Calculated properties

monoclinic ZrO₂ (P2₁/c), La substitutional on Zr, charge +2, spin 3/2, about C1 symmetry, nucleus: Zr with 7 O at 2.03 to 2.33 Å, 5.72 Å from the atom with the most spin by HSE06 (remark: a lower, rearranged state exists; the isotropic part is numerically unsure by about 3 MHz; the isotropic part lacks core polarization) => isotropic hyperfine parameter a for zirconium-91 -2.81 MHz